Simulation summary

γ'-MoC (P63/mmc) by DFT-PBEsol (remark: without LO-TO splitting) → top optical phonon 713 cm⁻¹